Simulation summary

| compound | symmetry | theory | result |
|---|---|---|---|
| orthorhombic Lu2Co2Al | Immm | r2SCAN | plasma frequency 2.60 eV; rms Fermi velocity 2.47 ×10⁵ m/s; resistivity times mean free path 19.9 ×10⁻¹⁶ Ω m²; lowest plasma frequency 2.10 eV; highest plasma frequency 3.03 eV; resistivity times mean free path along best axis 15.9 ×10⁻¹⁶ Ω m² |
| tetragonal EuZnCl4 | I4_1/a | r2SCAN+rVV10 | electrons per atom (filled shells, Eu 5d) 0.8; band centre from the valence band top (filled shells, Eu 5d) -5.65 eV; electrons per atom (filled shells, Eu 4f) 7.0; band centre from the valence band top (filled shells, Eu 4f) -0.04 eV; electrons per atom (filled shells, Zn 3d) 9.9; band centre from the valence band top (filled shells, Zn 3d) -8.79 eV |
| trigonal NbWMn4 | P-3m1 | r2SCAN | largest spin moment within a sphere 2.86 μB |
| tetragonal CrFe3Ni12 | P4/mmm | r2SCAN + spin-orbit coupling | magnetic anisotropy constant 0.15 MJ/m³; magnetic anisotropy energy 0.010 meV per magnetic atom; magnetic anisotropy field 0.28 T; magnetic hardness parameter 0.32; bound on the energy product 240 kJ/m³; spin magnetisation 1.36 T |